DFT results

formula; case; method; remark; oxygen-17 quadrupolar coupling C_Q [MHz]
amorphous InGaZnO4 of low density (5.53 g/cm³); "O atom (bonded to 3 In and 1 Zn; 2.61 Å from the defect) at an O vacancy (charge 0; the missing O was bonded to 2 In and 1 Ga; nearest metals In at 1.5 Å, Ga at 1.7 Å, In at 2.5 Å, Zn at 3.2 Å and In at 3.5 Å)"; LAK on r²SCAN geometries; "such values missed their lab check; a learned potential made the glass; the sign means little, as η is near 1"; 2.90